Calculated properties

1. amorphous SiO2 with 4.1 F/nm², etch step (*O)SiF3 + H(g) → *O• + SiHF3(g) (H• breaking the last Si-O back bond, from the Si side; once the site has reacted with 2 HF), at a site where one Si atom starts bonded to F at 1.56, F at 1.57, F at 1.57, O at 1.60 Å, 1.45 nm² cell: HSE06-D3(BJ)//r²SCAN+rVV10 (remark: not checked against measurements; one patch of a glass that a learned potential made; one site of one small amorphous model; the surface is metastable, as it has a lower form) adsorption energy E_ads prior to reaction, with negative values for exothermic adsorption -0.04 eV